Computed values

first intermediate in the aqueous cleavage of the Si-O bond of Si(OSiH3)(OH)2-OSiH3 (a cluster model of SiO2) by water (helped by H2PO4⁻), 3 further explicit waters, etchant at 1 mol/L, associative path; at this point: adduct; ωB97M-V/SMD//B3LYP-D4; Si–O(leaving group) Wiberg bond index: 0.68; IAO atomic charge at the Si centre: 1.86 e; IAO charge q(O) of the leaving atom: -1.02 e
5-layer stack of WS2 in AbA BcB CbC AcA CaC stacking, sites lettered from the bottom, anions in capitals; rev-vdW-DF2 with spin-orbit coupling (remark: not checked against measurements); difference in mean electrostatic potential at the atomic sites (layer 2 minus layer 1, counted from the bottom): -51.9 mV; difference in mean electrostatic potential at the atomic sites (layer 3 minus layer 2, counted from the bottom): 0.0 mV; difference in mean electrostatic potential at the atomic sites (layer 4 minus layer 3, counted from the bottom): 60.1 mV; difference in mean electrostatic potential at the atomic sites (layer 5 minus layer 4, counted from the bottom): -8.3 mV
COH* dissociation into OH* and C* on the Al-terminated Al₃Ta(110) surface; harmonic transition-state theory on r2SCAN+rVV10//rev-vdW-DF2 (remark: the same calculation in rev-vdW-DF2 missed its lab check on barriers; a lower minimum than the products' lies just after the saddle); log10 of the reverse rate constant in s⁻¹ at 300 °C, per site at unit coverages: -2.7
amorphous 1:1:4 indium-gallium-zinc oxide, Ga atom (neighbours O at 1.81, 1.82 and 1.93 Å; nearest metal Zn at 2.96 Å; 1.62 Å from the defect) with the most spin in its sphere at an O vacancy (charge +1; the missing O was bonded to 2 Ga and 1 Zn; nearest metals Ga at 1.6 Å, Zn at 1.8 Å, Ga at 2.0 Å, Ga at 3.3 Å and Ga at 3.4 Å); LAK on r2SCAN geometries (remark: not checked against measurements; a learned potential made the glass; it may ionize in a larger cell; the isotropic part lacks core polarization; this form is never the stable one in HSE06); a_iso for ⁶⁹Ga: 1452 MHz; ⁶⁹Ga principal hyperfine coupling (smallest in magnitude): 1389 MHz; ⁶⁹Ga hyperfine principal value (intermediate in magnitude): 1393 MHz; principal ⁶⁹Ga HFCC (largest in magnitude): 1573 MHz
thermal ALD of RuAl on Al-terminated RuAl(100) using Ru(acac)3 followed by Al(CH₃)₃ and then H₂, doses: 10 Pa for 2 s then 100 Pa for 10 s then 100 Pa for 10 s, with 5 s purges, acac: acetylacetonate; a mean-field microkinetic model on optB88-vdW//rev-vdW-DF2 (worse than guessing on published processes) (remark: this model missed its lab check; the model has no sink for the precursor's carbon, so any that stays limits growth; saturation is unsure, as dense layers rebuild the surface; no growth of RuAl, with solid Al2O3 favoured; that may be false, as this functional puts deposition too far uphill; not yet steady); net growth per cycle (GPC) of Al at 200 °C: 0.00 atoms/nm²; net growth per cycle (GPC) of Ru at 200 °C: 0.00 atoms/nm²; net growth per cycle (GPC) of Al at 300 °C: 0.037 atoms/nm²; net growth per cycle (GPC) of Ru at 300 °C: 0.00 atoms/nm²
β-trisilicon tetranitride (P6₃/m, no. 176), P_Si, charge +1, no free-carrier scattering, 1e20 defects/cm³, averaged over directions; HSE06 (partly with r2SCAN force constants) + T-matrix and Boltzmann transport (remark: the same calculation in r2SCAN missed its lab check on dopants that give free carriers; the defect's scattering is probably a little low; this method makes the pure crystal's conductivity far too high); phonon thermal conductivity at 300 K with defect-induced force-constant changes but no mass difference: 185 W m-1 K-1
amorphous InGaZnO₄ quenched at 3 K/ps, O atom (neighbours Ga at 1.83 Å (which has 4 O), Zn at 1.91 Å (5 O), In at 2.14 Å (5 O)), defect-free, quenched sample 1, 1 eV broadening, energy scale calibrated to ZnO's measured peak; LAK with a full core hole on r2SCAN geometries (remark: such values missed their lab check; a learned potential made the glass); O K-edge absorption onset at a cross section of 0.25 Mb: 532.22 eV; O K-edge XAS intensity-weighted average energy (IWAE, 528–548 eV): 538.62 eV; photon energy hν of the single maximum in the O K-edge photoabsorption cross-section: 534.0 eV
cleavage of a bond to Cl in SiCl₃N(C(CH₃)(NCH₃))(CH₃)* forming SiCl₂N(C(CH₃)(NCH₃))(CH₃)* and Cl* on δ-Ni₂Si(100) with Ni termination (lattice constants b < a < c); r2SCAN+rVV10//rev-vdW-DF2 (remark: the same calculation in rev-vdW-DF2 missed its lab check; DFT didn't follow the whole path); transition-state energy relative to the gas-phase reactant: -1.41 eV
ruthenium interstitial in amorphous ZrB₂, relaxed from the largest voids, mean over sites; r2SCAN meta-GGA (remark: a learned potential made the glass); Bader partial charge of ruthenium at the transition state of the lowest-activation-energy hop: -0.60 e; Bader volume of Ru at the transition state of the easiest hop: 17.4 Å³; μ(Ru) at the saddle point, lowest-barrier hop: 0.0 μB; nearest-neighbor distance of Ru at the saddle point of the lowest-barrier hop: 2.09 Å
orthorhombic HfAl (Cmcm, no. 63), Al_Hf-V_Hf pair; RPBE (remark: the same calculation in r2SCAN missed its lab check on diffusion in compounds; its lowest form is Al vacancy plus 2 × Al on Hf's site; a lower path may exist); activation energy for migration along [100]: 1.67 eV; sum of defect formation energy and migration barrier along a, stoichiometric crystal at 300 °C: 5.28 eV; migration energy along a, referenced to the lowest-energy metastable state on the migration path: 1.59 eV; migration barrier along b: 1.95 eV; activation energy for diffusion along b (formation + migration), stoichiometric crystal at 300 °C: 5.57 eV; Esp − E_unrec (∥ b), saddle point minus unreconstructed defect: 1.87 eV
gas-phase reaction SbH2(iBu) → SbH3 + Me2C=CH2; ωB97M(2)//PBE0-D3(BJ) (remark: not checked against measurements); reaction enthalpy at 298 K: 84.0 kJ mol⁻¹
gas-phase reaction BBr3 → BBr2 + Br; rev-vdW-DF2//PBE0-D3(BJ) (remark: not checked against measurements); reaction enthalpy at 298 K: 404.0 kJ mol⁻¹
elementary step OSiO* → SiO* + O* on the Si-terminated (011) surface of PtSi (axes b < a < c); harmonic transition-state theory on r2SCAN+rVV10//rev-vdW-DF2 (remark: the same calculation in rev-vdW-DF2 missed its lab check on barriers; the surface itself rearranges); log10 of the reverse rate constant in s⁻¹ at 300 °C, per site at unit coverages: 9.8
C interstitial at the asymmetric Σ75 (3 -4 0)/(2 -11 10) GB (θ = 52.2°) in CsCl-structured NiAl, site ranked 56 of 108 from the most stable by a learned potential, 0.81 solute atoms per nm²; RPBE (remark: not checked against measurements); impurity segregation energy measured from its most stable position in bulk NiAl (negative if trapped): -0.71 eV
isolated neutral Ne–Zn atom pair, lowest electronic state found, classical scattering by the repulsive part of the potential, by centre-of-mass energy; scalar-relativistic MP2 (remark: not checked against measurements); σm at 100 eV: 2.67 Å²; σm at 300 eV: 1.55 Å²; σm at 1000 eV: 0.722 Å²; σm at 3000 eV: 0.331 Å²
Langmuir-Hinshelwood step hfac* + CH₃OH* → Hhfac* + CH₃O* on Ir(111), Hhfac: hexafluoroacetylacetone (enol), hfac: hexafluoroacetylacetonate; RPBE//rev-vdW-DF2 (remark: a lower minimum lies just before the saddle; the top lies below the separated reactants or products); Ea relative to separately adsorbed reactants: 0.21 eV